Computed values

silver tin antimonide Ag6SnSb (Pmm2, orthorhombic), +2% biaxial strain in the (001) plane by GGA-PBEsol => atomic volume 18.7 Å³ per atom
potassium indium gold sulfide K6InAuS4 (R-3, rhombohedral) by PET-OMat-S (machine-learned potential) => E_f -0.85 eV/atom
Ag-Ni-Al compound AgNi2Al (P3m1, trigonal), -1.2% biaxial strain in the (10-10) plane by MACE-MPA-0 (machine-learned potential) => strain energy E_s 2.554 meV/atom, average in-plane normal stress (+ tensile, − compressive) -2.537 GPa
CuAl5S8 thiospinel by GGA-PBE (remark: without LO-TO splitting) => ω_max(Γ) 445 cm^-1
SiGe2P4 (P21/m) by rSCAN (remark: doubtful: it includes the strain energy of another functional's geometry) => E_f 0.19 eV/atom
ScGe2SbTe5 (P3m1) by LDA => calculated minimum direct band gap 0.420 eV
sodium bismuth oxide NaBiO2 (R-3m, rhombohedral) by GGA-PBE => calculated energy band gap 0.97 eV
CeMg2Si2-type BaPd2As2 by GGA-PBEsol => E_f -0.76 eV/atom
magnesium manganese oxide MgMnO2 (Cm, monoclinic) by rigid-ion Morse (force field) (remark: doubtful: it relaxed to a cell whose proportions differ from the given one's by over 8%) => atomic volume 13.0 Å³ per atom
MnP-type FeP by r²SCAN => magnetic moment 0.00 μB per atom
cesium rubidium tin fluoride CsRbSnF6 (P3m1, trigonal), on the lattice of CsRbTiF6 by PBE0 => calculated minimum direct band gap 8.585 eV
cesium tin arsenide CsSn4As3 (P4/mmm, tetragonal) by GGA-PBEsol (remark: doubtful) => N(E) within ~0.2 eV of E_F 0.242 states/eV per atom
SnGeS2Se2 (Pm, monoclinic), +0.8% uniaxial strain along [001] by LDA => atomic volume 21.6 Å³ per atom
LaBiAl2O6 (P4/mmm) by HSE06@PBE => calculated minimum direct band gap 4.622 eV
GeTi3O8 (P312) by GGA-PBEsol => conduction-band effective mass 1.47 m_0
cadmium chloride CdCl2, freestanding sheet by r²SCAN => ionisation energy 8.36 eV
chromium molybdenum carbide CrMoC2 (R-3m, rhombohedral), +2% biaxial strain in the (0001) plane by GGA-PBE => N(E) within ~0.2 eV of E_F 0.494 states/eV per atom, average electron speed at the Fermi level 3.831 10⁵ m/s, spin polarization near E_F 19.50 %, largest local magnetic moment (spin contribution) 1.885 μB, strain energy E_s 11.43 meV/atom, average in-plane normal stress (+ tensile, − compressive) 9.491 GPa
Ga2CS (P3m1, trigonal) by GW (G0W0@PBE) => calculated minimum direct band gap 1.978 eV
Li2TaNbO6 (R3), +2.4% uniaxial strain along [0001] by LDA => conduction-band effective mass 1.10 m_0
magnesium zinc oxide MgZnO2 (P-3m1, trigonal), -2.4% uniaxial strain along [11-20] by PET-MAD-S 1.6 (machine-learned potential) => frequency of the lowest Γ-point optical mode (negative values denote imaginary frequencies) 83.24 cm^-1
potassium silver vanadium oxide KAgV2O6 (C2/c, monoclinic) by PBE+U => calculated lowest unoccupied minus highest occupied band energy on the Brillouin-zone sampling grid (can exceed the band gap, 0 if smaller than 0.1 eV) 2.06 eV
Hf2SiGeTe8 (Pmmm, orthorhombic) by GGA-PBEsol => E_f -0.20 eV/atom
NbWS4 (P-6m2) by r2SCAN+rVV10 => E_f -1.12 eV/atom
cubic HgTe (F-43m, cubic) by r²SCAN => mass density 7.658 g/cm^3, average nearest-neighbor distance 2.848 Å, unit cell dimension a 6.578 Å, mean Te-site bond distance (CN = 4) 2.848 Å [measured: density = 8.17 g/cm³, a = 6.46 Å (sphalerite, 298 K)]
magnesium mercury zinc telluride MgHgZnTe3 (Cm, monoclinic), on the lattice of CdHgZnTe3 by r²SCAN => conduction-band effective mass 0.11 m_0
HfMoSe5 (I4mm) by GGA-PBE => atomic volume 40.6 Å³ per atom
zirconium titanium oxide ZrTi3O8 (Pm, monoclinic) by GGA-PBEsol => unit cell dimension a 6.035 Å, b lattice parameter 3.790 Å, cell length c 9.174 Å, mass density 2.871 g/cm^3, average nearest-neighbor distance 1.855 Å, angle β between the conventional lattice vectors a and c 90.81 deg
titanium manganese oxide Ti2Mn3O8 (Cmce, orthorhombic) by PBE+U => calculated lowest unoccupied minus highest occupied band energy on the Brillouin-zone sampling grid (can exceed the band gap, 0 if smaller than 0.1 eV) 0.38 eV
magnesium zinc indium oxide MgZnIn4O8 (F-43m, cubic), -1% biaxial strain in the (001) plane by GGA-PBE (remark: doubtful) => harmonic average of the effective mass of holes over crystal directions 1.645 m_0
bismuth scandium oxide BiScO3 (P4mm, tetragonal) by GGA-PBEsol => E_f -2.37 eV/atom
Ti3Al4 (C2/m) by GGA-PBEsol => N(E) within ~0.2 eV of E_F 0.739 states/eV per atom
InBAl4N6 (Cm, monoclinic) by GGA-PBE => calculated minimum direct band gap 2.473 eV